Computed values

inverse perovskite Sc$_3$AlC | LDA | V/N 17.4 A^3/atom
InGaZnO$_4$ (R3m), (0001) biaxial strain, ε = +1.5% | PBE+D3(BJ) | V/N 12.3 A^3/atom
SiGe (R-3m), on the lattice of SiSn | GFN1-xTB (tight binding) | Voigt–Reuss–Hill shear modulus 29.41 GPa | E$_{Hill}$ 72.66 GPa | C$_{11}$ 95.70 GPa | C$_{12}$ 29.53 GPa | C$_{13}$ 24.18 GPa | C$_{33}$ 70.14 GPa
SrC$_2$N$_2$S$_2$ (C2/c), (001) biaxial strain, ε = -1% | PET-OMAD-S (machine-learned potential) | strain energy per atom 0.883 meV atom⁻¹ | average in-plane normal stress (+ tensile, − compressive) -0.671 GPa